Calculated properties

Q: What does r2SCAN+rVV10 give for BaSrIr₂Si₂ in P4mm (remark: metallic, and in good metals electrons carry most of the heat)?
A: The B/G ratio is 1.30, the compressional wave velocity is 3.40 km s⁻¹, the speed of sound (transverse waves) is 2.10 km s⁻¹, the vm is 2.31 km s⁻¹, the Debye temperature is 233 K and the minimum lattice thermal conductivity is 0.48 W/m·K.

Task: estimate the DFT-HSE06 result for C19H16FeOS in P1.
Answer: calculated minimum direct band gap 3.90 eV and calculated Eg^SOC 3.88 eV

Task: estimate the r2SCAN+U+rVV10 result for Rb₆Mn₃Br₁₄ in P3.
Answer: per-atom electron population of the occupied Rb(4p) states 6.0, Rb 4p-band center vs. EF (occupied states) -9.47 eV, per-atom electron population of the occupied Mn(3d) states 5.2, Mn 3d-band center vs. EF (occupied states) -3.31 eV, per-atom electron population of the occupied Br(4p) states 5.6 and Br 4p-band center vs. EF (occupied states) -1.63 eV

Q: What does r2SCAN shifted to the HSE06 gap give for NaPtPaS₃ in Cmcm?
A: The n (E ∥ a, λ = 589 nm) is 3.38, the n (E ∥ b, λ = 589 nm) is 2.98 and the refractive index nc at 589 nm is 4.42.

Q: What does DFT-r2SCAN give for L12 ScPt₃ in Pm3̄m (remark: metallic, and in good metals electrons carry most of the heat)?
A: The carrier thermal conductivity at 300 K according to the Wiedemann–Franz law is 45 W/m·K, the B/G ratio is 2.25, the compressional wave velocity is 4.58 km s⁻¹, the speed of sound (transverse waves) is 2.42 km s⁻¹, the vm is 2.70 km s⁻¹, the Debye temperature is 321 K and the minimum lattice thermal conductivity is 0.83 W/m·K.

Q: What does r2SCAN+U+rVV10 give for K₂WCl₄F₂ in C2/m?
A: The mh* (4° from a*) is 4.4 m_e, the mh* along b is 11 m_e and the hole effective mass mh* at 4° from [001] is 38 m_e.

Task: estimate the DFT-r2SCAN result for W₂NiB₂ in Immm.
Answer: volume-normalised absorption cross-section of a small spherical particle in water over 400–700 nm 12 μm²/μm³ and volume-normalised absorption cross-section of a small spherical particle in water over 700–1350 nm 4.4 μm²/μm³

Q: What does DFT-r2SCAN give for YNb₃Fe₈ in P3m1?
A: The average Bader volume of Y is 13.6 Å³, the average Bader volume of Nb is 16.0 Å³ and the average Bader volume of Fe is 14.0 Å³.